When AgNbO2S [Ima2] is calculated with RPBE (remark: doubtful: it includes the strain energy of another functional's geometry), the energy of formation is -1.32 eV/atom.

When PdTe2 [P-3m1] (+1.2% biaxial strain in the (0001) plane) is calculated with RPBE, the density of states within about 0.2 eV of the Fermi level is 0.493 states/eV per atom, the mean Fermi velocity is 6.047 10⁵ m/s, the energy relative to the unstrained cell is 2.419 meV/atom and the mean in-plane stress, positive in tension is 1.225 GPa.

We ran DFT-PBE on KLiBi2O6 [R3m] and found that its density of states within about 0.2 eV of the Fermi level is 1.074 states/eV per atom.

When MgSnO3 [R32] (cell parameters taken from CdSnO3) is calculated with PBE+D3, the calculated band gap is 1.43 eV. In experiments on MgSnO3 (phase not stated), the optical gap is 3.38 eV (film, direct allowed, spray-deposited from 1:1 Mg:Sn solution, annealed at 500 C, Tauc plot).

We ran DFT-PBEsol on HfZrO4 [P-4m2] (at 3 gigapascals) and found that its lattice constant a is 3.553 Å, its lattice constant c is 5.123 Å, its density is 8.570 g/cm³, its mean distance to the nearest neighbour is 2.061 Å, its shortest distance from O to its first shell of neighbours is 2.056 Å and its longest distance from O to its first shell of neighbours is 2.066 Å.

When a two-dimensional crystal of Ga2S3 is calculated with DFT (LDA), the calculated band gap is 0.36 eV.

When Cd2CoWO6 [P2_1/c] is calculated with PBE+U, the largest spin moment on one atom is 2.740 μB.

We ran DFT (r2SCAN) on B2 WMo [Pm-3m] and found that its density is 14.66 g/cm³, its mean distance to the nearest neighbour is 2.740 Å, its lattice constant a is 3.164 Å and its shortest distance from W to another atom is 2.740 Å.